Simulation summary

r2SCAN+rVV10 predicts that C₁₅H₁₉ClN₂OS (P1̄) has a hole effective mass mh* at 2° to the [11̄0] axis of 34 m_e.
r2SCAN+rVV10 predicts that C10H10BrF6N2P (P21/c) has a hole effective mass along the a axis of 0.64 m_e.
r2SCAN+rVV10 gives Tl₃Sm₂BiSe₆ (thallium samarium bismuth selenide) (C2/m) a m* of holes at 9° from the normal to (001) of 0.26 m_e, a mh at 9° to [100] of 0.46 m_e and a hole eff. mass (b direction) of 0.51 m_e.
DFT (r2SCAN) predicts that PtGeTe (Pca21) has a hole eff. mass (b direction) of 0.18 m_e, a hole effective mass along the a axis of 0.20 m_e and a hole effective mass along c of 0.46 m_e.
DFT (r2SCAN) predicts that LiAuGa2S4 (I-4) has an effective mass of holes in the a–b plane of 2.0 m_e and a hole effective mass along c of 4.2 m_e.
r2SCAN+rVV10 gives C₂₇H₂₇NO₄ (P1) a hole effective mass mh* at 2° to the [11̄0] axis of 2.4 m_e and a hole band mass in a direction inclined at 12° to [001] of 24 m_e.
r2SCAN+rVV10 predicts that Ga₂SbS₄ (I4/m) has an effective mass of holes in the a–b plane of 3.3 m_e and a hole effective mass along c of 2.5 m_e.
r2SCAN+rVV10 gives SrTeSe₂ (Pmn2₁) a hole effective mass along the a axis of 0.44 m_e, a hole effective mass along c of 0.45 m_e and a hole eff. mass (b direction) of 2.3 m_e.
DFT (r2SCAN) gives Tl₅SbO₅ (Cmc2₁) a hole effective mass along the a axis of 1.7 m_e, a hole effective mass along c of 2.8 m_e and a hole eff. mass (b direction) of 3.4 m_e.
r2SCAN+U+rVV10 predicts that CsHgMoCl6 (P312) has an effective mass of holes in the a–b plane of 4.6 m_e.
r2SCAN+U+rVV10 predicts that Mn₃TiO₈ (manganese titanium oxide) (R3̄m) has an effective mass of holes in the a–b plane of 3.1 m_e and a hole effective mass along c of 4.6 m_e.
DFT (r2SCAN) gives Ba₆Y₂Ti₄O₁₇ (barium yttrium titanium oxide) (P6₃/mmc) an effective mass of holes in the a–b plane of 1.8 m_e.